With r2SCAN, we obtain for the (010) face of Ba5ZnIn2 in #55 (21.2 Å thick layer) a N(E) within ~0.2 eV of E_F of 0.739 states/eV per atom.
Calculations on Pd4MgAl3 in #229 with optB88-vdW (remark: doubtful: it includes the strain energy of another functional's geometry) yield a formation enthalpy of -0.85 eV atom⁻¹.
Calculations on the (110) surface of SrLaAuGe in F-43m (5.3 Å film) with HSE06 yield a computed minimum vertical band gap of 0.982 eV.
With r2SCAN, we obtain for the (110) face of Ba2AuCu in #225 (8.2 Å thick layer) an avg. NN distance r_NN of 3.340 Å, a geometric slab thickness excluding atomic radii of 5.709 Å and a minimum distance between any two atoms of 3.245 Å.
With r2SCAN, we obtain for Sc3Ru2Ir in #123 a volume of 16.4 Å³ per atom.
With OFR2, we obtain for gold a N(E) within ~0.4 eV of E_F of 0.290 states/eV per atom.
With PBEsol, we obtain for a neutral vacancy on the iridium sublattice (V_Ir) in Ta2NbIr in #131 (32-atom supercell, referenced to the pure elements) a formation energy E_f of 5.68 eV.
With PBEsol, we obtain for TiVC2 in P63/mmc a volume of 9.3 Å³ per atom.
With r2SCAN, we obtain for Ru substituting for Co in VIrCo in P63/mmc (1 in 12) a N(E) within ~0.4 eV of E_F of 0.710 states/eV per atom.
Calculations on a neutral vacancy on the oxygen sublattice (V_O) (site 2 of 4) in Ba4Nb3O10 in #139 (supercell of 34 atoms) with r2SCAN yield an average outward relaxation of the first-neighbor shell around the defect of 0.030 Å and a maximum atomic displacement in the host lattice of 0.036 Å.
Calculations on the (11-20) face of ZrNb3Al2C2 in #156 (6.3 Å thick layer) with PBEsol yield an E_surf of 2.65 J/m^2.
Calculations on a phosphorus-on-selenium substitution (P_Se) (next to 4 Zn) in CdZn7S6Se2 in #1 (1-in-4 replacement) with r²SCAN+SOC (remark: doubtful: it includes the strain energy of another functional's geometry) yield a ΔE_sub of 2.15 eV.
Calculations on a neutral vacancy on the zinc sublattice (V_Zn) (site 1 of 2) in K2Zn3O4 in #15 (supercell of 36 atoms) with r²SCAN+rVV10 yield a total magnetization of the cell of 1.987 μB and a maximum local spin moment of 0.202 μB.
With LDA, we obtain for a (001) film of MgZr (about 10 Å thick ({100} on the underlying cubic axes), with Ag for the outermost Mg) a vacuum work function of 4.05 eV.
With HSE06, we obtain for the (110) face of strontium pyroniobate in #12 (11.2 Å thick layer) an avg. NN distance r_NN of 1.945 Å, a geometric slab thickness excluding atomic radii of 10.13 Å and a minimum distance between any two atoms of 1.801 Å.
With HSEsol+SOC, we obtain for the (110) face of TiTaMoRh in #216 (11.1 Å thick layer) a N(E) within ~0.2 eV of E_F of 0.485 states/eV per atom.